Task: estimate the r²SCAN result for Ag3 In2 Sc4 (C2/m).
Answer: resistivity times mean free path along worst axis 28.7 ×10⁻¹⁶ Ω m²

Task: estimate the r²SCAN result for Cu5 Pd4 Ti1 (P-1).
Answer: resistivity times mean free path along worst axis 24.8 ×10⁻¹⁶ Ω m²

Q: What does r²SCAN give for O5 Os1 Pb2 (Immm)?
A: The resistivity times mean free path along worst axis is 69.1 ×10⁻¹⁶ Ω m².

Task: estimate the r²SCAN result for Ga1 Ge1 Pt2 Y1 (P4/nmm).
Answer: resistivity times mean free path along worst axis 25.8 ×10⁻¹⁶ Ω m²

Q: What does r²SCAN give for Mg1 Ru3 Sc4 (P4/mmm)?
A: The resistivity times mean free path along worst axis is 20.6 ×10⁻¹⁶ Ω m².

Q: What does r2SCAN+rVV10 give for Bi4 Ga2 In3 (C2/m)?
A: The resistivity times mean free path along worst axis is 23.9 ×10⁻¹⁶ Ω m².

Q: What does r²SCAN give for H4 Li1 Ta1 (P4/mmm)?
A: The resistivity times mean free path along worst axis is 188 ×10⁻¹⁶ Ω m².

Task: estimate the r²SCAN result for Al3 Ir1 Ni2 Ti3 (P-62m).
Answer: resistivity times mean free path along worst axis 79.4 ×10⁻¹⁶ Ω m² and spin polarisation of current 25 %

Q: What does r2SCAN+rVV10 give for S12 Sb5 Ta2 (C2/m)?
A: The resistivity times mean free path along worst axis is 337 ×10⁻¹⁶ Ω m².

Q: What does r2SCAN+rVV10 give for La3 Sb2 Se1 (Fddd)?
A: The resistivity times mean free path along worst axis is 36.1 ×10⁻¹⁶ Ω m².

Task: estimate the r²SCAN result for Y6Ge2PSe3 (C2/m).
Answer: resistivity times mean free path along worst axis 48.8 ×10⁻¹⁶ Ω m²

Q: What does r2SCAN+rVV10 give for SnSbTe4 (C2/m)?
A: The resistivity times mean free path along worst axis is 51.1 ×10⁻¹⁶ Ω m².